Simulation summary

In experiments on SnO2 (P42/mnm), a = 4.737, c = 3.185 Å (tetragonal) and the density is 6950 kg/m³ (tetragonal, 293 K). Calculations on rutile SnO2 in P42/mnm with PBE yield a lattice constant a of 4.829 Å, a lattice constant c of 3.239 Å, a density of 6.627 g/cm³ and a mean distance to the nearest neighbour of 2.090 Å. With PW91, we obtain for NbZrSi₂ in Pmmm a density of states within about 0.2 eV of the Fermi level of 0.570 states/eV per atom and a mean Fermi velocity of 5.160 10⁵ m/s.